Calculated properties

r²SCAN with half a core hole gives an O atom (neighbours Ga at 1.87 Å (which has 4 O), In at 2.09 Å (5 O), In at 2.21 Å (5 O), In at 2.54 Å (4 O); 2.4 Å from the defect) at an O vacancy (charge 0; the missing O was bonded to 2 In and 1 Ga; nearest metals Ga at 1.9 Å, In at 1.9 Å, In at 2.4 Å, Zn at 3.3 Å and Zn at 3.4 Å) in InGaZnO4 (amorphous, low density, 4.75 g/cm³) (1 eV line broadening, absolute energy scale set by the measured peak of ZnO) (remark: such values missed their lab check; a learned potential made the glass; the structure isn't a minimum in HSE06) an oxygen K-edge photoabsorption onset (defined by σ reaching 0.25 Mb) of 531.63 eV, a centroid energy of the O K-edge absorption spectrum between 528 and 548 eV of 538.63 eV, a 1st peak energy in O K-XANES (of 3 peaks) of 535.7 eV, an absorption peak position E_peak at the O K edge (peak 2 of 3) of 538.0 eV and an O K-edge XANES peak position (peak 3 of 3) of 540.9 eV.